## HfAu4Zn (C2/m)
r²SCAN results
average volume per atom: 17.5 Å³ per atom

## orthorhombic Si2CP4 (No. 41)
HSE06 results
computed smallest valence-to-conduction band gap at the same k-point: 1.242 eV